{"formula": "BaAgAs", "sg": "No. 194", "case": "uniaxially strained by -1.5% along [0001]", "xc": "PBE", "strain energy per atom [meV atom⁻¹]": 1.206, "uniaxial stress (+ tensile, − compressive) [GPa]": -0.831}
{"formula": "ZnSnO2", "sg": "Pm", "xc": "PBE", "theoretical minimum direct band gap [eV]": 1.378}
{"formula": "PbGeCS", "sg": "No. 156", "xc": "LDA", "volume [Å3/atom]": 18.0}
{"formula": "LiNi2InF8", "sg": "No. 97", "xc": "PBE+U", "net magnetization [Bohr magnetons per atom]": 0.33}